Calculated properties

PET-OMAD-S (machine-learned potential) run on tetragonal Ba2SnTiO6 [No. 123] finished: volume per atom = 13 Å³ per atom
DFT (LDA) run on TiTa3C4 [P3m1] finished: N(E) within ~0.2 eV of EF = 0.514 states/eV per atom